We ran r2SCAN+SOC on the (100) facet of monoclinic RhCuSe4 (rhodium copper selenide) [P2/m] (4.8 Å film) (remark: doubtful: it includes the strain energy of another functional's geometry) and found that its E_surf is 0.50 J/m2.
When the (001) surface of Hf6Fe5Ni [Immm] (19.8 Å film) is calculated with r2SCAN meta-GGA, the workfunction is 4.29 eV.
When hexagonal Yb-Cd compound YbCd2 [P6_3/mmc] is calculated with MACE-MPA-0 (machine-learned potential), the E_form is -0.34 eV per atom.
When a neutral O monovacancy (site 3 of 4) in monoclinic MgZrNb2O8 (magnesium zirconium niobium oxide) [P2] (48-atom cell) is calculated with r2SCAN meta-GGA, the calculated max. energy gap near E_F is 3.014 eV and the calculated E_gap (HOMO-LUMO) is 0.285 eV.